At the HSE06@PBE level, ordered MgSn<sub>0.5</sub>Si<sub>0.5</sub>N<sub>2</sub> (I-4) (+2% uniaxial strain along [001]) shows a computed VBM–CBM gap of 3.37 eV.
At the sX-LDA level, BiAs2Te3 (P-3m1) (+2.4% shear strain between [1-100] and [0001]) shows a computed VBM–CBM gap of 0.18 eV.
According to DD-RSH-CAM, CNAS (Ca<sub>3</sub>Al<sub>3</sub>Si<sub>2</sub>NbO<sub>14</sub>) has a computed VBM–CBM gap of 7.64 eV.
According to vdW-DF-cx, Ga4NP2As (P3m1) (on the lattice of Al4NP2As) has a computed VBM–CBM gap of 0.00 eV.
According to BEEF-vdW, BaMgBiTaO6 (F-43m) has a computed VBM–CBM gap of 1.36 eV.
At the HSE06 level, BiAlCd<sub>2</sub>O<sub>6</sub> (R3) (on the lattice of Cd2GaBiO6) shows a computed VBM–CBM gap of 1.66 eV.
At the HSE06+D3(BJ) level, Al<sub>2</sub>Se<sub>3</sub>S<sub>2</sub> (Cm) (on the lattice of In2Se3S2) shows a computed VBM–CBM gap of 1.84 eV.
According to v2-sregTM, Al<sub>5</sub>NiAgBa (C2) has a computed VBM–CBM gap of 0.00 eV.
At the HSE06+D3 level, PCl<sub>5</sub> (P2<sub>1</sub>/c) shows a computed VBM–CBM gap of 4.10 eV.
According to PBEsol, Nb<sub>6</sub>SrO<sub>16</sub> (Amm2) has a computed VBM–CBM gap of 1.77 eV.
At the HSE06 level, Ni<sub>3</sub>PdFeTi<sub>3</sub> (P4mm) shows a computed VBM–CBM gap of 0.00 eV.
According to HSE06, Cd4Hg2SeSTe4 (C222) (-0.5% biaxial strain in the (001) plane) has a computed VBM–CBM gap of 0.76 eV.
According to DD-PBE0, KH3NBr (P21) has a computed VBM–CBM gap of 7.74 eV.
At the HSE06 level, GeBi2S2Te2 (Pmm2) (at 1 GPa) (remark: doubtful: the gap is so narrow that the bands may be crossed or inverted) shows a computed VBM–CBM gap of 0.09 eV.
According to PBEsol0, RuRbF<sub>6</sub> (R-3m) has a computed VBM–CBM gap of 4.36 eV.
According to HSE06, Mo<sub>3</sub>Se<sub>4</sub> (R-3m) (remark: not the ground state) has a computed VBM–CBM gap of 0.00 eV. In the lab, Mo3Se4 (Chevrel phase, R-3) shows a band gap of 0 eV (a metal, no gap).
At the HSE06 level, Cd3ZnHg2O6 (C2/m) (C2/m order with 33% unlike pairs) shows a computed VBM–CBM gap of 1.45 eV.
At the HSE06 level, InPd<sub>4</sub>Mn<sub>2</sub>Sb (R-3m) shows a computed VBM–CBM gap of 0.00 eV.
According to HSE06, CoCaS<sub>2</sub>O<sub>8</sub> (C2/m) (+1% uniaxial strain along [100], other dimensions held) has a computed VBM–CBM gap of 4.97 eV.
According to HSE06, Hf<sub>2</sub>LaNaO<sub>6</sub> (R3) has a computed VBM–CBM gap of 5.80 eV.
At the r2SCAN+D3(BJ) level, ordered In<sub>0.5</sub>Ga<sub>0.5</sub>Cl<sub>3</sub> (C2) shows a computed VBM–CBM gap of 4.23 eV.
At the HSE06+D3(BJ) level, P2TeSeS (C2/m) shows a computed VBM–CBM gap of 1.00 eV.
At the HSE06 level, Al<sub>4</sub>CuGdGe<sub>2</sub> (R-3m) shows a computed VBM–CBM gap of 0.00 eV.
At the HISS+SOC level, LiLu2NbO6 (P21/c) (-0.8% biaxial strain in the (010) plane) shows a computed VBM–CBM gap of 6.03 eV.
At the HSE06 level, CrMoPAs3 (Cm) (on the lattice of WMoPAs3) shows a computed VBM–CBM gap of 0.00 eV.
According to PBEsol+DMFT, hexagonal NbB<sub>2</sub> (+4.5% shear strain between [1-100] and [11-20]) has a computed VBM–CBM gap of 0.00 eV. Experiment gives unstrained NbB2 (AlB2 type, P6/mmm) a band gap of 0 eV (a metal, no gap).
According to r2SCAN, Sr2Ag2SeTeF2 (P4mm) has a computed VBM–CBM gap of 1.52 eV.
According to PBEsol, stannite HgCu<sub>2</sub>SiTe<sub>4</sub> (remark: doubtful: the gap is so narrow that the bands may be crossed or inverted) has a computed VBM–CBM gap of 0.05 eV.
According to HSE12, purple plague (AuAl2) (Fm-3m) has a computed VBM–CBM gap of 0.00 eV. As measured, AuAl2 (Fm-3m) has a band gap of 0 eV (a metal, no gap).
At the HSE06 level, BeHg<sub>2</sub>SeTe<sub>2</sub> (P3m1) shows a computed VBM–CBM gap of 0.46 eV.
At the PBEsol level, HfSr<sub>3</sub>GeO<sub>7</sub> (I4mm) shows a computed VBM–CBM gap of 2.76 eV.
According to HSE06, Sn<sub>3</sub>GaIn<sub>2</sub>Ag<sub>2</sub> (C222) (+2% biaxial strain in the (100) plane) (remark: doubtful: it relaxed to a cell whose proportions differ from the given one's by over 8%) has a computed VBM–CBM gap of 0.00 eV.